DFT results

With r2SCAN ΔSCF on r2SCAN+rVV10 geometries, we obtain for a Br atom (bonded to 3 Cu of the surface) of reacted BBr3 (split into BBr2 (on Cu) and Br (on Cu)) on adsorbate-free Cu(111) (θ = 1.14 nm⁻²) (remark: its lab check passed, but had no case like this; other products may be lower) a binding energy of the Br 3d5/2 photoemission line (zero at the Fermi level, calibrated using one measured line) of 68.68 eV.
Calculations on the V$_{Si}$–V$_{Si}$ complex in 4H-SiC (hh configuration (hexagonal Si site + hexagonal Si site), total magnetic moment 6 μB for q = -2 and 5 μB for q = -3, metastable configuration for q = -2) with HISS (remark: the same atoms are lower as another defect; the spin is unsure; the pair isn't bound at some charges; such values missed their lab check) yield a spectral width of the emission at T = 0 K (e⁻ capture, initial q = -2) of 0.35 eV and an emission FWHM at 0 K for hole capture in charge state -3 of 0.35 eV.
With HSE06-D3(BJ)//r2SCAN+rVV10, we obtain for the etch step (*Ge)2(*SiF)SiF + HF(g) → (*Ge)(*SiF)SiF2 + *GeH (HF breaking the Si-Ge back bond; Ge in place of two of the site's Si neighbours) on Si(100)-(2×1), with one F on each dimer atom (1.18 nm² cell) (remark: r2SCAN+rVV10 missed its lab check on barriers) an activation energy from the adsorbed state of 1.57 eV, a TS energy relative to isolated reactants of 1.26 eV and an activation energy of the reverse reaction of 1.71 eV.
With r2SCAN-D4//ωB97X-D3(BJ), we obtain for the gas-phase DEA reaction AsHBr$_2$ + e⁻ → AsHBr⁻ + Br (remark: not checked against measurements) a reaction threshold energy from thermochemistry at 0 K of 1.12 eV.
Calculations on Mo on Al's site in Ti2AlN (space group P63/mmc) with optB86b-vdW on r2SCAN geometries (remark: not checked against measurements) yield a Mo impurity formation energy, referenced to bulk Mo and bulk Al of 1.40 eV.
Calculations on a free-standing (011) slab of monoclinic (P21/c) HfO$_2$ with 8 cation layers (each surface carrying 1 added HF per 37 Å²) with r2SCAN+rVV10 (remark: not checked against measurements) yield a vertical distance from cation layer 1 to cation layer 2, counted from the surface and averaged over the upper and lower faces of 1.400 Å, a vertical distance from cation layer 2 to cation layer 3, counted from the surface and averaged over the upper and lower faces of 2.200 Å, a vertical distance from cation layer 3 to cation layer 4, counted from the surface and averaged over the upper and lower faces of 1.503 Å and a vertical distance from cation layer 4 to cation layer 5, counted from the surface and averaged over the upper and lower faces of 2.160 Å.
With RPBE on rescaled r2SCAN geometries, we obtain for a freestanding NW (wire axis ∥ [0001], D = 0.48 nm) of VSi$_2$ (space group P6$_2$22) (9 atoms per unit cell, composition V$_3$Si$_6$) (remark: this method missed its lab check on elements' work functions; partly reconstructed from the ideal cut) an electron work function of 4.27 eV.
Calculations on [AlF$_2$(OH)(H$_2$O)$_3$] in water (octahedrally coordinated, singlet spin state) with ωB97M-V/SMD//B3LYP-D4 with no outer waters yield a min. Al-F Wiberg bond order (WBO) of 0.47, a highest aluminum–fluorine Wiberg bond order of 0.48, an Al–OH Wiberg bond index of 0.54, a WBI_min(Al–OH2) of 0.28 and an Al–H₂O Wiberg bond order (highest value) of 0.30.
With ωB97X-D3(BJ), we obtain for the gas-phase insertion TS for MoO$_2$Br$_2$ + SiH$_2$ → MoO$_2$(SiH$_2$Br)Br (singlet PES, step 2/2) an interatomic distance R(Mo-Br) for the bond cleaved during the reaction of 2.90 Å, a Mayer bond order (MBO) of the Mo–Br bond cleaved during the reaction of 0.33, a r(Mo–Si) for the bond made in the reaction of 2.51 Å, a Mayer bond order (MBO) of the Mo–Si bond created during the reaction of 0.90, a r(Si–Br) for the bond made in the reaction of 2.27 Å and a Mayer bond order (MBO) of the Si–Br bond created during the reaction of 0.97.
Calculations on an O atom (bonded to 3 In and 1 Ga; 3.79 Å from the defect) at interstitial H (charge +1; as a hydroxyl; nearest metals In at 2.7 Å, In at 2.7 Å, In at 2.8 Å, In at 3.0 Å and In at 3.1 Å) in amorphous In-Ga-Zn oxide (In:Ga:Zn = 4:1:1) with HSE06 on r2SCAN geometries (remark: such values missed their lab check; a learned potential made the glass; the structure isn't a minimum in HSE06; includes a lasting rearrangement of the glass) yield a ¹⁷O quadrupole coupling constant (C_Q) of -2.33 MHz.
With DFT (r2SCAN), we obtain for an O atom (neighbours Ga at 1.88 Å (which has 4 O), In at 2.04 Å (4 O), In at 2.07 Å (5 O); 2.35 Å from the defect) at an O vacancy (charge +2; the missing O was bonded to 2 In and 1 Ga; nearest metals In at 2.1 Å, In at 2.5 Å, Ga at 2.6 Å, Ga at 3.2 Å and Zn at 3.6 Å) in low-density amorphous structure of InGaZnO$_4$ at 5.53 grams per cubic centimetre (remark: not checked against measurements; a learned potential made the glass; includes a lasting rearrangement of the glass; without the cell's charged background, about 0.2 eV higher per unit of positive charge; with the core hole its sign may differ) an initial-state contribution to the O 1s binding energy shift from the average over O atoms in the defect-free film of 0.65 eV and an O 1s BE shift (initial state only, same atom, defective minus pristine) of 0.68 eV.
With hybrid DFT (HSE06), we obtain for Nb$_3$Sb (space group Pm$\bar{3}$n) (at the r2SCAN equilibrium geometry) a Sharvin conductance per unit area through the (001) plane of 0.214 ×10¹⁵ S/m², a Sharvin conductance per unit area through the (110) plane of 0.225 ×10¹⁵ S/m² and a Sharvin conductance per unit area through the (111) plane of 0.233 ×10¹⁵ S/m².